DFT results

1. pre-reaction complex of the gas-phase ligand exchange WH2(O)F2 + AlH3 → WH3(O)F + AlH2F, 2S+1 = 1: ωB97X-D3(BJ) W-F distance (bond that the reaction breaks) 1.86 Å, W-F Mayer bond order (bond that the reaction breaks) 1.02, Al-H distance (bond that the reaction breaks) 1.80 Å, Al-H Mayer bond order (bond that the reaction breaks) 0.35, W-H distance (bond that the reaction forms) 1.82 Å, W-H Mayer bond order (bond that the reaction forms) 0.57
2. vapor-phase conversion of WO(CH3)3F and Al(CH3)3 into WO(CH3)4 and Al(CH3)2F by exchange of ligands: ωB97X-D3(BJ) W-F distance (reacting bond in the first reactant) 1.95 Å, W-F Mayer bond order (reacting bond in the first reactant) 0.85, Hirshfeld charge on the W in the first reactant 0.73 e, Al-C distance (reacting bond in the second reactant) 1.96 Å, Al-C Mayer bond order (reacting bond in the second reactant) 1.05, Hirshfeld charge on the Al in the second reactant 0.59 e
3. TS of the protolysis W(NH2)F5(g) + NH3(g) → W(NH2)2F4(g) + HF(g), on the singlet potential energy surface: ωB97X-V W-F distance (breaking bond) 2.69 Å, W-F Mayer bond order (breaking bond) 0.20, H-N distance (breaking bond) 1.54 Å, H-N Mayer bond order (breaking bond) 0.21, W-N distance (forming bond) 2.07 Å, W-N Mayer bond order (forming bond) 0.94
4. the product complex of the gas-phase ligand exchange WH3(O)F + SiH4 → WH4(O) + SiH3F, singlet: ωB97X-V W-F distance (bond that the reaction breaks) 3.91 Å, W-F Mayer bond order (bond that the reaction breaks) 0.00, Si-H distance (bond that the reaction breaks) 1.89 Å, Si-H Mayer bond order (bond that the reaction breaks) 0.31, W-H distance (bond that the reaction forms) 1.77 Å, W-H Mayer bond order (bond that the reaction forms) 0.62
5. pre-reaction complex of the gas-phase ligand exchange W(CH3)2F4 + Al(CH3)3 → W(CH3)3F3 + Al(CH3)2F, 2S+1 = 1: ωB97X-D3(BJ) W-F distance (bond that the reaction breaks) 2.00 Å, W-F Mayer bond order (bond that the reaction breaks) 0.59, Al-C distance (bond that the reaction breaks) 1.98 Å, Al-C Mayer bond order (bond that the reaction breaks) 1.01, W-C distance (bond that the reaction forms) 3.90 Å, W-C Mayer bond order (bond that the reaction forms) 0.04
6. vapor-phase conversion of WO(CH3)F3 and Al(CH3)3 into WO(CH3)2F2 and Al(CH3)2F by exchange of ligands: ωB97X-D3(BJ) W-F distance (reacting bond in the first reactant) 1.86 Å, W-F Mayer bond order (reacting bond in the first reactant) 1.01, Hirshfeld charge on the W in the first reactant 0.92 e, Al-C distance (reacting bond in the second reactant) 1.96 Å, Al-C Mayer bond order (reacting bond in the second reactant) 1.05, Hirshfeld charge on the Al in the second reactant 0.59 e